DFT results

- alpha-niobium hemicarbide in Pnma, Pb dopant on a Nb site (site 2 of 2), 1/16 substitution: r²SCAN density of states within about 0.4 eV of the Fermi level 0.397 states/eV per atom
- Sr5SSe4 in I4/mmm, (100) surface, 8.7 Å film: HISS electron affinity 1.90 eV
- cubic NaSr₄B₃N₆ in Im3̄m, neutral Sr self-interstitial, 28-atom supercell, elemental reference states: HSE06 (remark: doubtful: it includes the strain energy of another functional's geometry) formation energy 6.14 eV
- (001)-oriented orthorhombic CeAgSi₂ surface in Cmcm, t_film = 8.3 Å: PET-OMat-S (machine-learned potential) surface energy 1.08 J/m²
- hexagonal caesium nickel bromide (CsNiBr₃) in P6₃/mmc, neutral missing Br atom, 30-atom supercell, elemental reference states: PBEsol formation energy 1.66 eV
- tetragonal Pb₂TiNbO₆ in P4/mmm, Ru dopant on a Ti site, 1/4 substitution: PBEsol density of states within about 0.4 eV of the Fermi level 0.180 states/eV per atom
- (112̄0)-oriented trigonal CdZn₂STe₂ surface in P3m1, t_film = 8.5 Å: PBEsol+D3(BJ) electron affinity 3.72 eV
- CeTiGe in I4/mmm, (100) surface, 4.0 Å film: PBEsol+SOC density of states within about 0.2 eV of the Fermi level 3.609 states/eV per atom, largest spin moment on one atom 0.896 μB, largest orbital moment on one atom, in size 0.647 μB
- tetragonal Ta₂Nb₂Mn in I4/mmm, neutral missing Ta atom, 25-atom supercell, elemental reference states: PBEsol formation energy 4.09 eV
- Nb3AsS6 in P21/m: r²SCAN lattice constant a 10.38 Å, lattice constant b 3.440 Å, lattice constant c 11.05 Å, density 4.862 g/cm³, mean distance to the nearest neighbour 2.427 Å, β of the conventional cell 109.1 °
- K2HgGeSe4 in I-42m, (100) surface, 7.9 Å film: BLYP electron affinity 2.85 eV
- hexagonal Ti₆IrGe₂ in P6̄2m, neutral missing Ti atom (14-fold site), 27-site supercell: HSEsol density of states within about 0.4 eV of the Fermi level 0.694 states/eV per atom
- monoclinic Nb₁₁PdSe₁₆ in Pm: HSE06 density of states within about 0.4 eV of the Fermi level 0.278 states/eV per atom
- orthorhombic sodium ozonide (NaO₃) in Imm2, (100)-oriented surface, t_film = 9.3 Å: HSE06 (remark: doubtful: the cells may differ in a second way, such as a distortion that only some of them made, so their differences needn't come from the stated change) work function 5.63 eV
- triclinic BaPdI₄O₁₂ in P1, F dopant on an O site (site 4 of 12), doped with 8.33% fluorine: PBEsol net spin moment of the cell 1 μB
- monoclinic CuAuF₅ in C2/c, Cl dopant on a F site (next to 1 Au), 1/20 substitution: LDA+U net spin moment of the cell 4 μB, largest spin moment on one atom 0.731 μB
- eldfellite (NaFeS₂O₈): PBEsol (remark: not the ground state) largest spin moment on one atom 3.916 μB
- trigonal PbHgSSe in P3m1, Sb dopant on a Pb site, doped with 11.1% antimony: r²SCAN computed widest gap near the Fermi level 0.943 eV, computed gap between filled and empty levels 0.000 eV
- cubic PtAg₃ in Pm3̄m, Al dopant on an Ag site, 1/24 substitution: r²SCAN substitution energy -1.64 eV
- rhombohedral HfZr₃Se₈ in R3̄m: HISS+SOC mean electron effective mass 0.41 electron masses
- Y2Au3Si in Pmm2: r²SCAN density of states within about 0.4 eV of the Fermi level 0.431 states/eV per atom
- CdBiO3 in R3: SevenNet-l3i5 (machine-learned potential) formation energy -1.02 eV per atom
- (100)-oriented monoclinic Pb₂HgS₃ surface in C2/m, t_film = 12.0 Å: r²SCAN electron affinity 3.35 eV
- (100)-oriented tetragonal Ti₅ZnGa₂ surface in I4/mmm, t_film = 6.0 Å: r²SCAN mean distance to the nearest neighbour 2.719 Å, distance between the film's outermost nuclei 4.270 Å, shortest distance between two atoms 2.674 Å
- ZrRhAg2 in I4/mmm, (100) surface, 3.8 Å film: r²SCAN density of states within about 0.2 eV of the Fermi level 0.815 states/eV per atom
- (001)-oriented orthorhombic Ta₅NbW₆ surface in Immm, t_film = 20.4 Å: r²SCAN mean distance to the nearest neighbour 2.769 Å, distance between the film's outermost nuclei 18.17 Å, shortest distance between two atoms 2.742 Å
- cubic Mn₂Rh₆B in Fm3̄m: PET-OMat-S (machine-learned potential) volume 13.3 Å³ per atom
- (0001)-oriented trigonal In₂Te surface in P3̄m1, t_film = 11.0 Å: r2SCAN+SOC surface energy 0.30 J/m²
- monoclinic Cd₂Sn₂PSb₃ in C2: r²SCAN volume 32.4 Å³ per atom
- (100)-oriented orthorhombic HfZrBi surface in Pnma, t_film = 11.2 Å: BLYP density of states within about 0.2 eV of the Fermi level 0.897 states/eV per atom
- AsP3, Se substituting for As in a sheet, 1 in 12: PBEsol (remark: doubtful) electron affinity 4.60 eV
- β-Y₂NCl₃, I dopant on a Cl site (site 2 of 3), 1/18 substitution: SCAN+rVV10 (remark: doubtful: it includes the strain energy of another functional's geometry) substitution energy 1.80 eV